Calculated properties

When the initial uptake of Mo(CO)6 with no inhibitor on clean molybdenum (110) versus OH-terminated amorphous Ta2O5 (4.7 OH/nm²) (precursor at 10 Pa) is calculated with transition-state theory on rev-vdW-DF2//r²SCAN+rVV10 (no better than guessing on published processes) (remark: this method missed its lab check on sticking probabilities; first steps on ideal surfaces, not a film's selectivity; one patch of a glass that a learned potential made; the slab has a lower form; this approach missed its lab check on selectivity; uptake on Mo(110) may be too high), the log10 of the uptake rate on Mo(110) over that on Ta2O5 (150 °C) is 13.2, the log10 of the uptake rate on Mo(110) over that on Ta2O5 (250 °C) is 11.5 and the log10 of the uptake rate on Mo(110) over that on Ta2O5 (350 °C) is 10.3.